| Compound | Symmetry | Case | Theory | Remark | Result |
|---|---|---|---|---|---|
| high-pressure orthorhombic FeP4 (010) surface | - | film 10.1 angstroms in thickness | r2SCAN+rVV10 | - | ionisation energy 4.64 eV |
| Ti4Pd4Zn | I4/mmm | - | vdW-DF-cx | - | mean density of states in a window of roughly ±0.2 eV centred on E_F 0.910 states/eV per atom |
| Tl2PdHgCl6 | C2/m | (010) surface, 10.2 Å film | HSE06 | - | surface formation energy 0.13 J/m² |
| ordered In1.5Ga0.5S3 | P1 | - | PBEsol | - | formation energy -0.57 eV per atom |
| B3P2Sb | P3m1 | Si(P) (site 4 of 4), substitution level 1/16 | r2SCAN+rVV10 | doubtful | energy of substitution 0.75 eV |
| Pt8Au | Immm | - | EAM (force field) | - | B_0 265 GPa |
| Sc2VAsO8 | I-4m2 | - | PBEsol | - | mean atomic volume 11.6 Å³ per atom |
| TaNbSnTe6 | Cm | - | rSCAN | doubtful: it includes the strain energy of another functional's geometry | formation energy -0.37 eV per atom |
| MnAgIn2SeS3 | Cm | - | r2SCAN | - | mean density of states in a window of roughly ±0.4 eV centred on E_F 0.295 states/eV per atom; spin polarization around the Fermi energy -45.47 %; highest spin magnetic moment among all atomic sites 4.135 μB |
| Pt2Ni8Ga (110) surface | C2/m | film 10.4 angstroms in thickness | HISS | - | computed electronic band gap 0.00 eV |
| Rh2PdSi2 (101) surface | P4/mbm | film 10.3 angstroms in thickness | r2SCAN | - | mean density of states in a window of roughly ±0.2 eV centred on E_F 0.428 states/eV per atom |
| orthorhombic SiS2 | Ibam | C substituting for S, 1 in 24 | HSE06+D3(BJ) | - | computed largest energy gap near the Fermi level 2.469 eV; computed energy gap between occupied and unoccupied states 2.469 eV; total spin moment per cell 2 μB; highest spin magnetic moment among all atomic sites 0.991 μB |